Calculated properties

Ta diffusion in bulk Cu by DFT (PBEsol) (remark: the same calculation in r2SCAN missed its lab check) → Q_d, including any defect formation 1.97 eV
a-Ga-Zn-O (cation ratio Ga:Zn = 2:1), O atom (bonded to 2 Ga and 1 Zn; 3.21 Å from the defect) at an O vacancy (charge +2; the missing O was bonded to 2 Ga and 1 Zn; nearest metals Ga at 2.1 Å, Zn at 2.1 Å, Ga at 2.5 Å, Zn at 2.8 Å and Ga at 3.1 Å) by HSE06 on r2SCAN geometries (remark: such values missed their lab check; a learned potential made the glass; includes a lasting rearrangement of the glass) → C_Q (e²qQ/h) of ¹⁷O 5.41 MHz
bare Pt(111), band of the antisymmetric Pt-O stretch of O bonded to three Pt (2 modes per cell) at the reacting site after the step MoO2Cl2 → MoOCl2* + O*, 1.1 nm² cell by r2SCAN+rVV10 (remark: such values missed their lab check in r2SCAN+rVV10; the product may have lower forms) → intensity-weighted centroid of the harmonic frequencies 405 cm-1
B4 ZnO, Pt-for-Zn substitution, spin-1/2 defect with net charge -1, Pt in an off-center position by r2SCAN meta-GGA → off-centre shift of platinum relative to the lattice site 0.80 Å
gas-phase oxidative addition Ru(Me-amd)2(CO) + SiH2Cl2 → Ru(Me-amd)2(SiH2Cl)Cl(CO), Me-amd: N,N'-dimethylacetamidinate by PW6B95-D3(BJ)//ωB97X-D3(BJ) (remark: the same calculation in ωB97M-V missed its lab check on activation energies) → Δ‡H at 298 K (singlet PES, referenced to separated reactants) -14.0 kJ/mol
H/Si(100)-(2×1) with H-Si-Si-H dimers, etch step (*Si)2(*SiH)SiBr + Br2(g) → (*Si)2SiBr2 + *SiHBr (Br2 breaking the Si-Si dimer bond), A_cell = 1.18 nm² by rev-vdW-DF2//r2SCAN+rVV10 (remark: r2SCAN+rVV10 missed its lab check on barriers; a lower path may exist; for an etchant aimed at that atom, though a free one may go elsewhere; the molecule's second half may instead land elsewhere or escape) → reverse activation energy 2.17 eV
bare Ag(111), ordered monolayer of the phosphonic acid C11H23O3P (R-PO(OH)2 → RPO3H* + ½ H2, R = undec-10-enyl), 3.47 molecules per nm², 1 per cell by r2SCAN+rVV10 on rev-vdW-DF2 geometries (remark: this kind of calculation missed its lab check; such changes were mostly too negative) → Φ_coated − Φ_uncoated -0.33 eV
theta-Al2O3 (C2/m, no. 12), Si–Si defect pair (Si_Al–Si_Al), charge -1, spin 1/2, on the Al site with 4 O at a mean 1.77 Å and the Al site with 6 O at a mean 1.93 Å, about Cs symmetry, nucleus: Al with 6 O at 1.82 to 2.05 Å, 4.78 Å from the atom with the most spin by DD-PBE0 on HSE06 geometries (remark: this charge is never the stable one; the isotropic part lacks core polarization) → ²⁷Al Fermi contact coupling A_iso 33.0 MHz, b(²⁷Al) = (A_∥ − A_iso)/2 1.76 MHz